## Cu2ZnSnS4 (space group I-42m), Re substituting for Sn, 1 in 5
DFT-PBEsol results
energy of substitution: 1.91 eV

## La3InSn3 (space group P-1), neutral point defect V(La) (7-fold site), calculated in a cell of 28 atoms
DFT (r2SCAN) results
mean radial shift ⟨Δr⟩ of the defect's first neighbours (negative if inward): -0.024 Å
largest host-atom relaxation distance: 0.170 Å

## famatinite Cu3SbS4 (space group I-42m), Cd substituting for Sb, 1 in 4
DFT (r2SCAN) results
cell parameter a: 5.354 Å
unit cell dimension c: 10.77 Å
mean distance between the dopant and its 4 nearest neighbours: 2.496 Å
lattice volume change on a per-atom basis: -0.369 %

## (101)-oriented Ir2PdGa3 surface (space group P4/mmm), t_film = 14.0 Å
OFR2 results
DOS within ~0.2 eV of EF: 0.352 states/eV per atom